First-principles data

Be1 F1 H1 (I212121, No. 24) / B1WC / formation energy referenced to the I-42d phases of BeH2 and BeF2: 62.27 meV atom⁻¹